Crystal  Space group  Case  Functional  Remark  Result
4H-silicon carbide  -  Nb atom occupying a Si lattice site, 4H polytype, quasi-cubic Si site, q = -1, spin moment 2 μ_B, defect density 1e20 cm⁻³, without phonon-carrier scattering  HSE06 (partly with r2SCAN force constants) + T-matrix and Boltzmann transport  the same calculation in r2SCAN missed its lab check on dopants that give free carriers; the defect's scattering is probably a little low; leaves out scattering by the defect's spin or reorientation; rough, as its electronic state depends on the k-points  lattice thermal conductivity perpendicular to the c axis at 300 K 178 W m⁻¹ K⁻¹; c-axis lattice thermal conductivity κ_L at 300 K 154 W m⁻¹ K⁻¹
indium gallium zinc oxide  R3m  Co atom occupying an In lattice site, ordered model, q = +1, 1 unpaired electron(s), no phonon–free-carrier scattering, direction-averaged  r2SCAN + T-matrix and Boltzmann transport  this method missed its lab check on dopants that give free carriers; the defect's scattering is probably a little low; leaves out scattering by the defect's spin or reorientation; the change in the bonds probably reaches beyond the atoms calculated; the real, disordered material conducts heat much less well  lattice thermal conductivity at 300 K for a defect concentration of 1 × 10¹⁷ cm⁻³ 24.0 W m⁻¹ K⁻¹; κ_lat(300 K) at a defect concentration of 1×10¹⁸ cm⁻³ 23.9 W m⁻¹ K⁻¹; phonon thermal conductivity at 300 K and a defect density of 1 × 10¹⁹ cm⁻³ 23.6 W m⁻¹ K⁻¹; κ_latt(300 K) at a defect concentration of 1×10²⁰ cm⁻³ 21.4 W m⁻¹ K⁻¹; κ_L at 300 K with 1 × 10²¹ defects/cm³ 14.0 W m⁻¹ K⁻¹